Within r2SCAN meta-GGA, LiInGeSe4 [#82] is found to have a hole mass (harmonic mean over directions) of 0.461 m_e.
Within r2SCAN meta-GGA, AuTaBr6 [#148] is found to have a volume of 29.0 Å³ per atom.
AgCu5P [P4/mmm] was studied in MACE-MPA-0 (machine-learned potential), where its volume equals 13.7 Å³ per atom.
Within r2SCAN meta-GGA, SrEu4Mg [#123] is found to have a shear modulus (Hill average) of 8.84 GPa, a Young's modulus (Hill average) of 22.30 GPa, an elastic constant C11 of 27.84 GPa, an elastic constant C12 of 3.95 GPa, an elastic constant C13 of 13.69 GPa and an elastic constant C33 of 22.52 GPa.
Ga6AlN3As4 [Imm2] was studied in vdW-DF2, where its volume equals 19.3 Å³ per atom.
ZnAl2GeO6 [#146] was studied in GGA-PBEsol, where its density equals 5.213 g/cm³, its mean distance to the nearest neighbour equals 1.881 Å, its lattice constant a equals 4.896 Å, its lattice constant c equals 13.25 Å and its mean distance from the Al site to its 6 nearest neighbours equals 1.926 Å.
A freestanding sheet of PtO2 (platinum dioxide) was studied in optB88-vdW, where its mean electron mass equals 1.45 electron masses.
Within GGA-PBEsol, Pd4Sn2BiSb [#119] (fixed Au4Sn2BiSb cell) is found to have a mean distance to the nearest neighbour of 2.767 Å and a mean distance from the Pd site to its 6 nearest neighbours of 2.853 Å.
Within HISS, ScPd3B [Pm-3m] (on the lattice of LaPd3B) is found to have a bulk modulus of 81 GPa.
Within r2SCAN meta-GGA, NiBiNO [#129] is found to have a density of states within about 0.2 eV of the Fermi level of 0.214 states/eV per atom.
Within PBEsol+DMFT, NiAl5 [P-3m1] is found to have a largest lasting moment of a d shell in the paramagnet of 0.041 μB, a largest instantaneous moment of a d shell of 0.959 μB and a mass enhancement of the quasiparticles of 1.064.
NbMo2S3Se3 [#8] was studied in HSE06+D3(BJ), where its density of states within about 0.2 eV of the Fermi level equals 0.252 states/eV per atom.
PdIn3Bi3 [#107] was studied in r2SCAN meta-GGA (remark: doubtful), where its density of states within about 0.2 eV of the Fermi level equals 0.447 states/eV per atom.
Cr2B (dichromium boride) [#140] (under biaxial strain of +2% in the (001) plane, other dimensions fixed) was studied in HSE06 hybrid DFT, where its theoretical band gap equals 0.00 eV. In the lab, unstrained Cr2B (tetragonal, I4/mcm) shows a band gap of 0 eV (metallic, no gap).
Fr4K2ICl5 [#164] (at p = 6 GPa) was studied in GGA-PBEsol, where its mean electron mass equals 0.38 electron masses.
FeNi5Al2 [#139] was studied in r2SCAN meta-GGA, where its energy of formation equals -0.37 eV per atom.
Sn6S5 [#12] was studied in GGA-PBEsol, where its energy of formation equals -0.36 eV per atom.
CaYPTe [#160] was studied in GGA-PBEsol, where its lowest optical phonon at the zone centre (negative if imaginary) equals 112.8 cm⁻¹.
Within GGA-PBEsol, Ag2AlInO4 [#10] is found to have a lowest optical phonon at the zone centre (negative if imaginary) of 73.56 cm⁻¹.
Cs2YBiS4 [P2/m] was studied in r2SCAN meta-GGA, where its transverse speed of sound in a polycrystal equals 2.290 km/s and its elastic Debye temperature equals 243.8 K.
SbAsSe [#129] was studied in r2SCAN meta-GGA, where its theoretical band gap equals 0.00 eV.
Within r²SCAN+rVV10, CuNCO [Cm] (+1.2% uniaxial strain along [010]) is found to have an energy relative to the unstrained cell of 0.180 meV/atom and a uniaxial stress, positive in tension of 0.360 GPa.
Within GGA-PBEsol, ScZr2Cu3Al3 [#38] is found to have a density of states within about 0.2 eV of the Fermi level of 0.577 states/eV per atom.
Within HSE06 hybrid DFT, LaAlHfO5 [#15] is found to have an onset of strong absorption (10 per μm) of 6.301 eV, a reflectance at 589 nm of 10.09 %, a refractive index at 589 nm of 1.931, an extinction coefficient at 589 nm of 0.000, a refractive index at 193 nm of 2.483 and an extinction coefficient at 193 nm of 0.197.
Within r2SCAN meta-GGA, Mg4NiPtS8 [#12] (uniaxial ε_[100] = +1.6%, ε⊥ = 0) is found to have an energy relative to the unstrained cell of 1.745 meV/atom and a uniaxial stress, positive in tension of 1.929 GPa.
ScSb3Se4TeS [Pm] (at 3 GPa) was studied in rev-vdW-DF2, where its volume equals 25.3 Å³ per atom.
Within B1WC, C6H16O4P2 [#2] is found to have a theoretical band gap of 4.85 eV.
Sc4TaNbCo6 [#139] was studied in SevenNet-0 (machine-learned potential), where its volume equals 15.0 Å³ per atom.
BaSeP2O8 [#12] (under biaxial strain of -4.5% in the (001) plane, other dimensions fixed) was studied in r2SCAN meta-GGA, where its energy relative to the unstrained cell equals 38.16 meV/atom and its mean in-plane stress, positive in tension equals -10.10 GPa.
Within DFT-LDA, Ti2CuAl4 [R-3m] (remark: doubtful: it includes the strain energy of another functional's geometry) is found to have an energy of formation of -0.10 eV per atom.
Within DFT-LDA, Sr2Au2CoO2Se2 [I4/mmm] is found to have a density of states within about 0.2 eV of the Fermi level of 0.472 states/eV per atom, a spin polarisation near the Fermi level of -82.36 % and a largest spin moment on one atom of 1.969 μB.
A freestanding sheet of B2NSb (biaxial strain ε∥ = +2.25%) was studied in r2SCAN meta-GGA (remark: without LO-TO splitting), where its top optical phonon equals 1089 cm⁻¹.